We ran ωB97M-V//ωB97X-D3(BJ) on the CHClCCl + Cl channel of gas-phase C2HCl3 dissociation (parent molecule: trichloroethylene) (remark: not checked against measurements) and found that its bond strength (BDE, 0 K) is 3.86 eV.
When Ti3Pt5 (#72) (DFT-r2SCAN optimised structure, a0 < c0 < b0) is calculated with HSE06 + Boltzmann transport with a constant mean free path (remark: not checked against measurements), the transverse ordinary magnetoresistance Δρ/ρ0 (three-axis mean, B × mean free path = 100 T·nm) is 2.3 %, the transverse ordinary magnetoresistance Δρ/ρ0 (three-axis mean, B × mean free path = 1000 T·nm) is 51 %, the three-axis-averaged longitudinal orbital magnetoresistance at Bλ = 100 T·nm is 1.3 % and the three-axis-averaged longitudinal orbital magnetoresistance at Bλ = 1000 T·nm is 18 %.
We ran r²SCAN+rVV10 on the reaction Cu* + 2 Cl* + HBr(g) → Cu vacancy + CuClBr(g) + HCl(g) at a top Cu atom (originally bonded to 4 Cl) on (001) CuCl2 surface (cell area 1.67 nm²) (remark: this method missed its lab check on which materials etch; a lower magnetic state may exist) and found that its total reaction energy per atom removed is 3.35 eV.
When the reaction O-[C3H9Si]* + Hf(MeCp)2Me2 → O-Hf(MeCp)2Me* + [C3H9Si]Me (Hf(MeCp)2Me2 = dimethylbis(methylcyclopentadienyl)hafnium) at a full inhibitor layer of (dimethylamino)trimethylsilane (bound by SiMe3(NMe2) + H* → SiC3H9* + C2H7N; 2.5 per nm²), less one molecule per cell, on amorphous HfO2 surface with an OH density of 6.7 nm⁻² (1.19 nm² supercell, gas pressure 10 Pa) is calculated with transition-state theory on r²SCAN+rVV10 (remark: not checked against measurements; a higher saddle may lie on the way; an unconfirmed saddle; one patch of a glass that a learned potential made; with estimated vibrations), the log10(A / s⁻¹) for the reaction from the adsorbed state at 250 °C is 11.6 and the log10 of the rate constant from the adsorbed state in s⁻¹ at 250 °C is -20.7.
When substitutional F on the C site neighboring substitutional B on the C site (F_C–B_C) in 4H-SiC (4H polytype, charge +1, spin 1/2, on the quasi-cubic site of C and the quasi-cubic site of C, about C1 symmetry, nucleus: Si with 2 C at 1.83 to 1.84 Å and 1 B at 1.87 Å, 3.42 Å from the atom with the most spin) is calculated with DD-PBE0 on HSE06 geometries (remark: this charge is never the stable one; the isotropic part lacks core polarization), the isotropic hyperfine interaction with the ²⁹Si nucleus is -33.5 MHz and the b(²⁹Si) (A∥ = a + 2b) is -17.5 MHz.
We ran r²SCAN-D4/SMD//B3LYP-D4 with no outer waters on the aqueous conversion of [Bi(HO2)(OH)(H2O)3]⁺ (roughly square pyramidal, singlet, ligand bound by 1 O, protonated at O) to [Bi(HO2)(OH)(H2O)4]⁺ (octahedral, singlet, ligand bound by 1 O, protonated at O) (balanced by liquid water; ligand, in any protonation state: peroxide) (remark: not checked against measurements) and found that its ΔG⦵ at 25 °C is 11.3 kJ mol⁻¹.
When CHCHCHCHC* → CHCCHCHC* + H* on Ni(111) is calculated with harmonic transition-state theory on RPBE//rev-vdW-DF2, the log10 of the forward rate coefficient in s⁻¹ at 200 °C is 7.0, the log10 of the forward rate coefficient in s⁻¹ at 300 °C is 8.2, the log10 of the forward rate coefficient in s⁻¹ at 400 °C is 9.0 and the log10 of the reverse rate coefficient in s⁻¹ per surface site at 300 °C, for unit coverages of the reacting species is 4.4.
When the surface reaction NH3* + Cl* → NH2* + HCl* on the Al-terminated Al3Ta(110) surface is calculated with optB88-vdW//rev-vdW-DF2 (remark: the same calculation in rev-vdW-DF2 missed its lab check; a lower minimum lies just before the saddle), the barrier height from the separately adsorbed reactants is 1.35 eV.
When the reaction Si(nPr)(OMe)3 → Si(nPr)(OMe)2* + OMe* (Si(nPr)(OMe)3 = trimethoxy(propyl)silane) on clean W(110) surface (supercell area of 1.13 nm²) is calculated with r²SCAN+rVV10 (remark: this method missed its lab check on barriers), the ETS − E(separated reactants) is -2.28 eV.
We ran ωB97M-V//PBE0-D3(BJ) on the gas-phase reaction SnI3 → SnI2 + I and found that its reaction enthalpy for bond cleavage at 298 K is 92.3 kJ mol⁻¹, its ΔG (298 K, 1 bar) is 55 kJ mol⁻¹, its ΔG (500 K, 1 bar) is 28 kJ mol⁻¹ and its ΔG (700 K, 1 bar) is 1 kJ mol⁻¹.
We ran transition-state theory on HSE06-D3(BJ)//r²SCAN+rVV10 with a CCSD(T) cluster correction on the etch step (*O)3Si(CH3) + HF(g) → (*O)2SiF(CH3) + *OH (HF breaking the Si-O back bond) on a-SiO2 with Si-CH3 species at an areal density of 4.1 nm⁻² (four-coordinate Si site, Si-O = 1.61/1.64/1.66 Å and Si-C = 1.84 Å in the initial state, 1.66 Å bond dissociates, 1.45 nm² periodic cell) (remark: r2SCAN+rVV10 missed its lab check on barriers; may include the release of crowding strain; one patch of a glass that a learned potential made; one site of one small amorphous model) and found that its log10 of the forward rate per vacant site (s⁻¹) from the gas at a reactant partial pressure of 1 Torr and 25 °C is -14.8, its log10 of the forward rate per vacant site (s⁻¹) from the gas at a reactant partial pressure of 1 Torr and 250 °C is -7.3, its log10 of the forward rate per vacant site (s⁻¹) from the gas at a reactant partial pressure of 1 Torr and 600 °C is -3.3, its common logarithm of the rate coefficient in s⁻¹ for crossing the barrier from the adsorbed state at 25 °C is -10.8, its common logarithm of the rate coefficient in s⁻¹ for crossing the barrier from the adsorbed state at 250 °C is -1.1 and its common logarithm of the rate coefficient in s⁻¹ for crossing the barrier from the adsorbed state at 600 °C is 4.1.
When B in place of Al paired with Sc in place of Al at the 180° domain wall on (21-30) in wurtzite AlN (an IDB* with a kink every 2½ cells, whose step moves those kinks, charge 0, defect at (0.333, 0.667, 0) and (-0.333, 0.333, -0.5) of the non-polar parent's cell, one defect per 82 Å² of wall) is calculated with HSE06 on r²SCAN+rVV10 geometries (remark: not checked against measurements), the defect-to-DW binding energy (positive means attraction) is 0.158 eV and the defect energy offset between the two domains, magnitude is 0.091 eV.